DFT results

According to DFT-PBEsol, CrFePt6 [P4/mmm] (1 + 1 superlattice) (remark: doubtful) has a magnetocrystalline anisotropy energy E_MCA (positive favors an easy axis) of 0.191 meV atom⁻¹ and a MAE per unit volume (positive for easy-axis anisotropy) of 2.129 MJ/m³. According to DFT-PBEsol, Co3Nb2Si [P6_3/mmc] has a mean density of states in a window of roughly ±0.4 eV centred on EF of 1.131 states/eV per atom. At the DFT-PBEsol level, InPdV4 [Cmmm] shows a formation energy of -0.1 eV atom⁻¹. At the DFT (LDA) level, AuCuNi6 [P2/c] ((2,2) superlattice) shows a mean density of states in a window of roughly ±0.4 eV centred on EF of 1.468 states/eV per atom and an electron spin polarization in an energy window around EF of -51.17 %.